NbCaF$_6$ (space group R$\bar{3}$m) / PET-OMat corrected by r2SCAN / thermal expansion anisotropy (α$_{max}$ − α$_{min}$ along the cell axes) from 300 K to 800 K in MD with a DFT-corrected potential 0.1 10⁻⁶/K